Simulation summary

Calculations on LiHgPO4 (#113) with HSE06 hybrid DFT yield a calculated least direct gap of 4.37 eV, a calculated band gap with spin-orbit coupling of 3.60 eV and a calculated least direct gap with spin-orbit coupling of 4.30 eV.
With HSE06 hybrid DFT, we obtain for BaZrF6 (P21/c) a calculated least direct gap of 8.82 eV and a calculated band gap with spin-orbit coupling of 8.79 eV.
With r2SCAN meta-GGA, we obtain for PbCuScS3 (Cmcm) a calculated least direct gap of 1.59 eV and a calculated band gap with spin-orbit coupling of 1.10 eV.
Calculations on Sc2TiO5 (Cmcm) with HSE06 hybrid DFT yield a calculated least direct gap of 5.01 eV and a calculated band gap with spin-orbit coupling of 4.92 eV.
With HSE06 hybrid DFT, we obtain for Rb3Lu(PO4)2 (P-3m1) a calculated least direct gap of 6.74 eV and a calculated band gap with spin-orbit coupling of 6.52 eV.
With HSE06 hybrid DFT, we obtain for CaNpO2(SeO3)2 (#2) a calculated least direct gap of 3.14 eV.
With HSE06 hybrid DFT, we obtain for CsKCdH4 (Cmcm) a calculated least direct gap of 3.89 eV and a calculated band gap with spin-orbit coupling of 3.74 eV.
Calculations on Tl3I2Br (Immm) with HSE06 hybrid DFT yield a calculated least direct gap of 2.58 eV, a calculated band gap with spin-orbit coupling of 2.25 eV and a calculated least direct gap with spin-orbit coupling of 2.25 eV.
With HSE06 hybrid DFT, we obtain for Ba3InAs3 (Cmce) a calculated least direct gap of 1.09 eV and a calculated band gap with spin-orbit coupling of 1.04 eV.
Calculations on Cs2ZrCl8 (#12) with HSE06 hybrid DFT yield a calculated least direct gap of 4.14 eV and a calculated band gap with spin-orbit coupling of 4.11 eV.
With r²SCAN+rVV10, we obtain for C2H2F3KO4S (#14) a calculated least direct gap of 6.53 eV.
With r2SCAN meta-GGA, we obtain for Ac2MgSnO6 (#14) a calculated least direct gap of 4.74 eV and a calculated band gap with spin-orbit coupling of 4.49 eV.
With r2SCAN meta-GGA, we obtain for BiCmV2O8 (#119) a calculated least direct gap of 2.89 eV.
Calculations on GeSiO4 (#82) with HSE06 hybrid DFT yield a calculated least direct gap of 6.88 eV and a calculated band gap with spin-orbit coupling of 6.79 eV.
With r²SCAN+rVV10, we obtain for C16H12K2O6 (#14) a calculated least direct gap of 3.92 eV.
With HSE06 hybrid DFT, we obtain for KPbSbBr6 (P-31c) a calculated least direct gap of 3.44 eV, a calculated band gap with spin-orbit coupling of 3.09 eV and a calculated least direct gap with spin-orbit coupling of 3.09 eV.